[HSE06 ΔSCF on r²SCAN geometries] α-quartz SiO2 (P3_221), S_O-O_i associate, charge 0, atom: S with 1 O at 1.69 Å and 1 Si at 2.07 Å, part of the defect (remark: such values missed their lab check, which had only other elements): S 2p binding energy minus that of sulfur substituting for oxygen in charge state 0 = 1.28 eV
[PBEsol ΔSCF on r²SCAN geometries] m-HfO2, C_O-S_O associate, charge 0, on the O site with 3 Hf at 2.04 to 2.14 Å and the O site with 4 Hf at 2.14 to 2.25 Å, atom: S with 1 C at 1.82 Å and 6 Hf at 2.51 to 3.04 Å, part of the defect (remark: such values missed their lab check, which had only other elements): S 2p binding energy minus that of sulfur substituting for oxygen in charge state 0 = 1.58 eV
[PBEsol ΔSCF on r²SCAN geometries] diamond cubic Si (Fd-3m), Ge on Si's site next to S on Si's site, charge +2, atom: S with 3 Si at 2.39 to 2.40 Å and 1 Ge at 2.59 Å, part of the defect (remark: such values missed their lab check, which had only other elements; one k-point can split like atoms by about 0.3 eV; less sure, as charge may have moved towards the hole): S 2p binding energy minus that of sulfur substituting for silicon in charge state 0 = 1.12 eV
[PBEsol ΔSCF on r²SCAN geometries] 2H-MoS2 (P63/mmc), interstitial H, 2H polytype, at the measured lattice, charge +1, atom: S with 1 H at 1.37 Å and 3 Mo at 2.37 Å, 1.4 Å from the defect (remark: such values missed their lab check, which had only other elements): ΔE_B(S 2p) relative to the perfect crystal = 1.97 eV
[HSE06 ΔSCF on r²SCAN geometries] 2H-WS2, C_S-V_S associate, 2H polytype, at the measured lattice, charge 0, atom: S with 3 W at 2.37 to 2.42 Å, 3.2 Å from the defect (remark: such values missed their lab check, which had only other elements): ΔE_B(S 2p) relative to the perfect crystal = 0.07 eV